compound & space group & system & functional & remark & surface energy [J/m²] \\
\hline
La4RhPd & P4/mcc & (101) surface, 9.5 Å film & HSE06 & doubtful: it includes the strain energy of another functional's geometry & 0.69 \\
Sc-Rh-Ga compound Sc$_{5}$RhGa$_{4}$ & No. 123 & (101) surface, thickness t = 12.9 Å & r2SCAN & - & 1.55 \\
tetragonal rutile vanadium dioxide(110) slab & - & thickness t = 6.4 Å & PBEsol & - & 0.36 \\
Ta-Sn compound Ta$_{2}$Sn & No. 139 & (110) surface, thickness t = 10.0 Å & HSE06 & doubtful: it includes the strain energy of another functional's geometry & 1.82 \\
bismuth oxide (Bi$_{2}$O$_{3}$) & No. 60 & (010) surface, thickness t = 5.2 Å & MACE-MPA-0 (machine-learned potential) & - & 0.28 \\
Ti5Ru & P4/mmm & (110) surface, 8.5 Å film & PBEsol & - & 1.96 \\
U-Ir-In compound U$_{2}$Ir$_{2}$In & No. 127 & (100) surface, thickness t = 7.6 Å & HSE06 & doubtful: it includes the strain energy of another functional's geometry & 1.63 \\
ordered Sn$_{0.5}$Ge$_{0.5}$Se$_{0.5}$Te$_{0.5}$(11$\bar{2}$0) slab & No. 160 & thickness t = 10.5 Å & r2SCAN & - & 0.31 \\
Mg3La3PdAu2 & P-62m & (10-10) surface, 6.7 Å film & MACE-MPA-0 (machine-learned potential) & - & 0.81 \\
Pt-Pd compound Pt$_{2}$Pd$_{7}$ & No. 189 & (10$\bar{1}$0) surface, thickness t = 13.1 Å & PBEsol & - & 1.75 \\
Ag$_{2}$HgGeS$_{2}$Se$_{2}$(110) slab & No. 42 & thickness t = 8.6 Å & PBEsol & - & 0.48 \\
CsMo$_{3}$S$_{3}$ (cesium molybdenum sulfide) & No. 176 & (0001) surface, thickness t = 8.8 Å & SCAN+rVV10 & doubtful: it includes the strain energy of another functional's geometry & 1.05 \\
Ni-Cu compound NiCu$_{3}$ & No. 123 & (110) surface, thickness t = 5.3 Å & LDA & doubtful: it includes the strain energy of another functional's geometry & 2.24 \\
Zr8Sn & I4/mmm & (110) surface, 20.4 Å film & HSE06 & doubtful: it includes the strain energy of another functional's geometry & 1.81 \\
CoNiSi & Pnma & (001) surface, 10.5 Å film & HSE06 & doubtful: it includes the strain energy of another functional's geometry & 2.29 \\
WPtCu & P4/nmm & (100) surface, 4.1 Å film & PBEsol & - & 2.72 \\
Hf$_{2}$IrSi$_{2}$ (hafnium iridium silicide) & No. 127 & (100) surface, thickness t = 12.4 Å & PBEsol & - & 2.29 \\
YZnAsO & R-3m & (11-20) surface, 5.9 Å film & r²SCAN+D3(BJ)-ATM & - & 1.08 \\
ordered PbS$_{0.2}$Se$_{0.4}$Te$_{0.4}$(010) slab & No. 107 & thickness t = 9.3 Å & LDA & doubtful: it includes the strain energy of another functional's geometry & 0.30 \\
Ir-Co compound Ir$_{2}$Co$_{5}$ & No. 12 & (001) surface, thickness t = 5.6 Å & MACE-MPA-0 (machine-learned potential) & - & 2.49 \\
GdPt$_{2}$Si$_{2}$ (gadolinium platinum silicide) & No. 129 & (100) surface, thickness t = 8.3 Å & r2SCAN & doubtful: it includes the strain energy of another functional's geometry & 1.38 \\
V$_{3}$B$_{4}$ (vanadium boride) & No. 71 & (010) surface, thickness t = 7.5 Å & HISS & doubtful: it includes the strain energy of another functional's geometry & 4.60 \\
YSc2Te4 & C2/m & (001) surface, 12.8 Å film & r2SCAN & - & 0.92 \\
Y$_{2}$PdGe (yttrium palladium germanide) & No. 38 & (010) surface, thickness t = 7.7 Å & HSE12 & doubtful: it includes the strain energy of another functional's geometry & 1.43 \\
Gd-Cd compound GdCd$_{3}$ & No. 194 & (10$\bar{1}$0) surface, thickness t = 11.4 Å & HSE06 & doubtful: it includes the strain energy of another functional's geometry & 0.99 \\
Nb-Cu compound Nb$_{2}$Cu & No. 129 & (100) surface, thickness t = 8.1 Å & N12 & doubtful: it includes the strain energy of another functional's geometry & 2.40 \\
Fe-Co-Pd compound Fe$_{4}$Co$_{3}$Pd & No. 139 & (100) surface, thickness t = 7.7 Å & r2SCAN & - & 2.24 \\
Cs$_{3}$AuGe$_{4}$ (cesium gold germanide) & No. 59 & (100) surface, thickness t = 14.2 Å & r2SCAN & - & 0.30 \\
La$_{5}$As$_{4}$Bi(11$\bar{2}$0) slab & No. 166 & thickness t = 8.7 Å & N12 & doubtful: it includes the strain energy of another functional's geometry & 0.96 \\
ordered In$_{0.2}$Al$_{0.8}$As$_{0.6}$Sb$_{0.4}$(010) slab & No. 8 & thickness t = 6.3 Å & r2SCAN & - & 0.71 \\
L21 HfNi$_{2}$Al(110) slab & - & thickness t = 6.4 Å & WC & doubtful: it includes the strain energy of another functional's geometry & 2.14 \\
TiNbGe$_{2}$Si$_{2}$(100) slab & No. 5 & thickness t = 8.5 Å & PBEsol & - & 1.92 \\